Computed values

MACE-MPA-0 (machine-learned potential) run on Li2 Nb1 O6 Ta1 (#148) (remark: doubtful: the cell and its end members may not have kept one structure) finished: mixing energy relative to LiNbO3 and LiTaO3 in the R-3c structure = -8.657 meV per atom